First-principles data

ThNi2Ge2 (space group I4/mmm)
functional: r2SCAN
electrons per atom (filled shells, Ge 4s): 1.3
band centre from the Fermi level (filled shells, Ge 4s): -9.25 eV
electrons per atom (filled shells, Ge 4p): 3.0
band centre from the Fermi level (filled shells, Ge 4p): -3.47 eV

Ba2Cu3ScO6 (space group P4/mmm, #123)
functional: r2SCAN+U
electrons per atom (filled shells, Ba 5p): 5.9
band centre from the valence band top (filled shells, Ba 5p): -11.44 eV
electrons per atom (filled shells, Cu 3d): 9.3
band centre from the valence band top (filled shells, Cu 3d): -3.47 eV
electrons per atom (filled shells, Sc 3d): 1.1
band centre from the valence band top (filled shells, Sc 3d): -3.48 eV